Simulation summary

the gas-phase dissociative electron attachment e⁻ + SiF2(NEtMe) → SiF2 + NEtMe⁻ was studied in ωB97M-V//ωB97X-D3(BJ) (remark: not checked against measurements), where its thermochemical threshold energy at 0 K equals 1.26 eV. Within B2GP-PLYP-D3(BJ)//ωB97X-D3(BJ), the gas-phase dissociative electron attachment e⁻ + MoCl(NCMe) → Mo(NCMe) + Cl⁻ (NCMe: acetonitrile) (remark: not checked against measurements; a ground state's spin is unsure) is found to have a thermochemical threshold energy at 0 K of 1.06 eV. Within CCSD(T)//ωB97X-D3(BJ), electron-attachment-induced NH2 loss from gas-phase InCl2(NH2) giving InCl2⁻ (remark: not checked against measurements) is found to have a thermochemical threshold energy at 0 K of -0.38 eV. Within ωB97M-V//ωB97X-D3(BJ), the dissociative (e,2e) reaction of gas-phase SiHFBrI leading to neutral SiHFI and the Br⁺ ion (remark: not checked against measurements) is found to have a thermochemical threshold energy at 0 K of 15.69 eV. the gas-phase dissociative ionization e⁻ + RhCp(NH3) → Rh(NH3)⁺ + Cp + 2 e⁻ was studied in B2GP-PLYP-D3(BJ)//ωB97X-D3(BJ) (remark: not checked against measurements), where its thermochemical threshold energy at 0 K equals 9.50 eV. the gas-phase dissociative ionization e⁻ + Cu(nacnac)(NH3) → Cu(NH3)⁺ + nacnac + 2 e⁻ (nacnac: N,N'-dimethyl-2,4-pentanediiminato) was studied in r²SCAN-D4//ωB97X-D3(BJ) (remark: not checked against measurements), where its thermochemical threshold energy at 0 K equals 9.84 eV. Within B2GP-PLYP-D3(BJ)//ωB97X-D3(BJ), the dissociation of an isolated RuO2H molecule into RuO2 and H⁻ upon capture of a free electron (remark: not checked against measurements) is found to have a thermochemical threshold energy at 0 K of 2.13 eV. Within r²SCAN-D4//ωB97X-D3(BJ), CH⁻ production from C2H2 by gas-phase dissociative attachment (neutral fragment CH) (parent molecule: acetylene) (remark: not checked against measurements) is found to have a thermochemical threshold energy at 0 K of 8.47 eV. Within PBE0-D3(BJ)//ωB97X-D3(BJ), the dissociation of an isolated ReOBr molecule into ReO and Br⁻ upon capture of a free electron (remark: not checked against measurements; a ground state's spin is unsure; lacks the spin-orbit correction) is found to have a thermochemical threshold energy at 0 K of 0.78 eV. Within r²SCAN-D4//ωB97X-D3(BJ), the gas-phase dissociative electron attachment e⁻ + Hf(NMe2)4 → Hf(NMe2)3 + NMe2⁻ (remark: not checked against measurements) is found to have a thermochemical threshold energy at 0 K of 3.44 eV. the dissociative (e,2e) reaction of gas-phase SeO2F leading to neutral SeOF and the O⁺ ion was studied in ωB97M-V//ωB97X-D3(BJ) (remark: not checked against measurements), where its thermochemical threshold energy at 0 K equals 16.15 eV. the gas-phase ion-pair formation e⁻ + CoCl2(SMe2) → CoCl(SMe2)⁺ + Cl⁻ + e⁻ was studied in ωB97M-V//ωB97X-D3(BJ) (remark: not checked against measurements), where its thermochemical threshold energy at 0 K equals 7.36 eV. the dissociation of an isolated GaCl(OH) molecule into Ga(OH) and Cl⁻ upon capture of a free electron was studied in B2GP-PLYP-D3(BJ)//ωB97X-D3(BJ) (remark: not checked against measurements), where its thermochemical threshold energy at 0 K equals -1.39 eV. Within PBE0-D3(BJ)//ωB97X-D3(BJ), the gas-phase ion-pair formation e⁻ + TiFCl → TiCl⁺ + F⁻ + e⁻ (remark: not checked against measurements) is found to have a thermochemical threshold energy at 0 K of 10.07 eV. Within ωB97M-V//ωB97X-D3(BJ), dissociative ionization of gaseous AlH3(NH3) by electron impact to give AlH3 + NH3⁺ + 2 e⁻ (remark: not checked against measurements) is found to have a thermochemical threshold energy at 0 K of 11.23 eV. Within PBE0-D3(BJ)//ωB97X-D3(BJ), gas-phase negative ion formation via e⁻ + AlBr2I → AlBr2⁻ + I (remark: not checked against measurements) is found to have a thermochemical threshold energy at 0 K of 0.96 eV. Within r²SCAN-D4//ωB97X-D3(BJ), the gas-phase dissociative electron attachment e⁻ + In(MeCp)Me → InMe⁻ + MeCp (remark: not checked against measurements) is found to have a thermochemical threshold energy at 0 K of 0.88 eV. the gas-phase dissociative electron attachment e⁻ + SiMe2(NEtMe) → SiMe2⁻ + NEtMe was studied in B2GP-PLYP-D3(BJ)//ωB97X-D3(BJ) (remark: not checked against measurements), where its thermochemical threshold energy at 0 K equals 2.53 eV. Within r²SCAN-D4//ωB97X-D3(BJ), the gas-phase ion-pair formation e⁻ + SiH3(hmds) → SiH2(hmds)⁺ + H⁻ + e⁻ (hmds: bis(trimethylsilyl)amido) (remark: not checked against measurements) is found to have a thermochemical threshold energy at 0 K of 9.10 eV. the gas-phase dissociative electron attachment e⁻ + TiF4(NCMe) → TiF3(NCMe) + F⁻ (NCMe: acetonitrile) was studied in PBE0-D3(BJ)//ωB97X-D3(BJ) (remark: not checked against measurements), where its thermochemical threshold energy at 0 K equals 2.01 eV. the gas-phase dissociative ionization e⁻ + Zr(vinyl)Cl3 → ZrCl3⁺ + C2H3 + 2 e⁻ was studied in CCSD(T)//ωB97X-D3(BJ) (remark: not checked against measurements), where its thermochemical threshold energy at 0 K equals 11.28 eV. Within ωB97M-V//ωB97X-D3(BJ), the gas-phase dissociative ionization e⁻ + MnMe(CO) → MnMe + CO⁺ + 2 e⁻ (remark: not checked against measurements; unsure, as CCSD(T) disagrees; a structure keeps a stray imaginary mode; a ground state's spin is unsure) is found to have a thermochemical threshold energy at 0 K of 14.96 eV. Within r²SCAN-D4//ωB97X-D3(BJ), the gas-phase ion-pair formation e⁻ + Al(MeCp)Me2 → AlMe2⁺ + MeCp⁻ + e⁻ (remark: not checked against measurements) is found to have a thermochemical threshold energy at 0 K of 7.91 eV. Within PBE0-D3(BJ)//ωB97X-D3(BJ), the gas-phase dissociative electron attachment e⁻ + H2 → H⁻ + H (parent molecule: hydrogen) (remark: not checked against measurements) is found to have a thermochemical threshold energy at 0 K of 3.66 eV. the gas-phase dissociative ionization e⁻ + HfMeF → HfMe + F⁺ + 2 e⁻ was studied in PBE0-D3(BJ)//ωB97X-D3(BJ) (remark: not checked against measurements; the spin-orbit correction may lower a closed shell slightly too much), where its thermochemical threshold energy at 0 K equals 24.11 eV. Within PBE0-D3(BJ)//ωB97X-D3(BJ), the gas-phase dissociative electron attachment e⁻ + Ru(NMe2) → Ru⁻ + NMe2 (remark: not checked against measurements; an atom's spin-orbit lowering may be too small) is found to have a thermochemical threshold energy at 0 K of 1.42 eV. Within B2GP-PLYP-D3(BJ)//ωB97X-D3(BJ), the gas-phase dissociative ionization e⁻ + W(PH3) → W + PH3⁺ + 2 e⁻ (remark: not checked against measurements; includes a large, rough spin-orbit shift; a ground state's spin is unsure; the neutral has a lower form) is found to have a thermochemical threshold energy at 0 K of 10.74 eV. Within r²SCAN-D4//ωB97X-D3(BJ), the gas-phase ion-pair formation e⁻ + BCl2(NCO) → BCl(NCO)⁺ + Cl⁻ + e⁻ (remark: not checked against measurements) is found to have a thermochemical threshold energy at 0 K of 8.45 eV. the gas-phase dissociative electron attachment e⁻ + Rh(EtCp)(CO)2 → Rh(CO)2⁻ + EtCp was studied in r²SCAN-D4//ωB97X-D3(BJ) (remark: not checked against measurements), where its thermochemical threshold energy at 0 K equals 1.48 eV. the process e⁻ + LaCl2(SH) → LaCl2 + SH⁻ (dissociative attachment, gas phase) was studied in PBE0-D3(BJ)//ωB97X-D3(BJ) (remark: not checked against measurements), where its thermochemical threshold energy at 0 K equals 1.74 eV. Within r²SCAN-D4//ωB97X-D3(BJ), the gas-phase dissociative ionization e⁻ + Ni(OMe) → Ni⁺ + OCH3 + 2 e⁻ (remark: not checked against measurements; the double hybrid and the other functionals disagree) is found to have a thermochemical threshold energy at 0 K of 11.05 eV. the dissociative (e,2e) reaction of gas-phase NbH3 leading to neutral NbH2 and the H⁺ ion was studied in ωB97M-V//ωB97X-D3(BJ) (remark: not checked against measurements; a structure keeps a stray imaginary mode), where its thermochemical threshold energy at 0 K equals 16.23 eV.